Calculated properties

| Crystal | Symmetry | Method | Calculated band gap [eV] |
|---|---|---|---|
| orthorhombic Cr$_3$BO$_6$ | Pnma, No. 62 | HSE06 | 4.2 |
| triclinic MgNiTi$_3$SnO$_{10}$ | P$\bar{1}$, No. 2 | HSE06 | 4.1 |